K₃CaIrO₆ (R3̄c) by DFT (r2SCAN) => DOS at EF with SOC 0.54 per eV per atom, binding energy per atom relative to free atoms (SOC included) 4.20 eV atom⁻¹